Calculations on the band of the bend of OH bonded to Si (mixed with the Si-O stretch of OH bonded to Si; motion of the slab's own bonds; the higher in wavenumber of 2 such; 2 modes per cell) at the reacting site after the step Y-O-H* + HfCl4 → Y-O-HfCl3* + HCl (earlier: YCp3 binds at O-H and loses Cp as CpH, then H2O replaces the grafted group's Cp with OH, releasing CpH (twice)) on (101)-oriented alpha-cristobalite SiO₂ with 4.9 Q3 Si-OH surface sites per nm² (1.6 nm² cell) with rev-vdW-DF2 (remark: not checked against measurements; one OH had gained or lost an atom beforehand, which the equation doesn't show; the product may have lower forms) yield an IR band intensity per simulation cell (electric field along the surface normal) of 23 km/mol.